Calculated properties

At the DFT (LDA) level, Mo substituting for Ta (site 2 of 3) in TiTa5C3 (R3) (1 in 20) (remark: doubtful: it includes the strain energy of another functional's geometry) shows a substitution energy of 0.51 eV.

At the DFT-r2SCAN level, Cl_O in spinel GeCu₂O₄ (1-in-16 replacement) shows a substitution energy of 2.40 eV.

At the SevenNet-l3i5 (machine-learned potential) level, P substituting for S (site 5 of 6) in Cd3HgZn2S6 (P3m1) (1 in 18) shows a substitution energy of 1.29 eV.

According to DFT-HSE06, Pt_Ag in Ba-Ag-In compound BaAgIn₆ (P4/mmm, #123) (1-in-4 replacement) (remark: doubtful) has a substitution energy of -1.41 eV.

According to PET-MAD-S 1.6 (machine-learned potential), S_Te (8-fold site) in Ni₆GeTe₂ (I4mm, #107) (1-in-8 replacement) has a substitution energy of -0.22 eV.

According to SevenNet-0 (machine-learned potential), Ca_In in D019 Ti₃In (1-in-6 replacement) has a substitution energy of 2.60 eV.

At the DFT (LDA) level, Si_P (next to 1 B) in Ga₂B₃P₅ (Imm2, #44) (1-in-15 replacement) (remark: doubtful: it includes the strain energy of another functional's geometry) shows a substitution energy of 1.27 eV.

According to DFT-HSE06, Pt_Co (next to 4 Al, 4 Co and 4 Ta) in Ta-Co-Al compound Ta₂Co₃Al₃ (P4̄m2, #115) (1-in-12 replacement) (remark: doubtful: the cell isn't fully relaxed) has a substitution energy of -1.02 eV.

According to AM05, In substituting for Zn (site 3 of 3) in Ba4PdZn3 (Pmm2) (1 in 12) (remark: doubtful: it includes the strain energy of another functional's geometry) has a substitution energy of -0.83 eV.

According to DFT-PBEsol, In_Pd (site 1 of 3) in La₂Pd₄Ge₃Si (P4̄m2, #115) (1-in-16 replacement) has a substitution energy of 0.67 eV.

According to DFT-PBEsol, Ga_Si (3-fold site) in zirconium platinum silicide ZrPtSi₂ (Cmcm, #63) (1-in-36 replacement) (remark: doubtful) has a substitution energy of 0.57 eV.

At the DFT-r2SCAN level, Hf_Sc (site 1 of 2) in scandium copper carbide Sc₈CuC₄ (P1̄, #2) (1-in-16 replacement) shows a substitution energy of -0.10 eV.